| Formula | System | Functional | Remark | net Rh loading per cycle at T = 400 °C [atoms/nm²] |
|---|---|---|---|---|
| Rh(acac)(cod)/HCOOH thermal ALD process for Rh on Rh(211) | doses: 10 Pa for 2 s then 100 Pa for 10 s, with 5 s purges, acac: acetylacetonate, cod: 1,5-cyclooctadiene | a mean-field microkinetic model on rev-vdW-DF2 (worse than guessing on published processes) | this model missed its lab check; every site acts as a step edge in the model; the precursor already loosens a ligand as it lands; the model has no sink for the precursor's carbon, so any that stays limits growth; self-limited growth | 1.4 |